DFT results

At the PET-OMat-S (machine-learned potential) level, ordered Ga₀.₆Al₀.₄P (space group Cm) shows an E_f of -0.50 eV/atom.